Computed values

compound, space group, case, theory, remark, result
Cs2NaLiHfO4, P-1, -, hybrid DFT (HSE06), -, volume per atom 20.3 Å3/atom
ordered HgAs0.75P1.25, P1, -, perturbation theory (r²SCAN), -, ε_∞ (AMSET input) 13.9
AsBiO3, Pc, -, DFT (r2SCAN), -, electronic contribution to the dielectric constant from r2SCAN 4.84
CrLiO2, Fd-3m, "temperature: 300, grain: 20", Boltzmann equation in r²SCAN+U, without scattering by spins, "r2SCAN+U BTE lattice thermal conductivity κ_lat at room temperature, averaged over x, y and z 13.40 W/(m K); minimum over directions of the lattice thermal conductivity κ_l at room temperature from Boltzmann transport using r2SCAN with a Hubbard U correction 13.40 W/(m K); ratio of κ_ph along the most conductive direction to that along the least conductive (300 K, Boltzmann equation, r²SCAN+U) 1.00; r2SCAN+U direction-averaged lattice thermal conductivity κ_L for 20 nm grains at room temperature 4.6 W/(m K)"